Calculated properties

SevenNet-0 (machine-learned potential) run on monoclinic AlGaInN3 (space group Cm) finished: cell volume per atom = 12.7 A^3/atom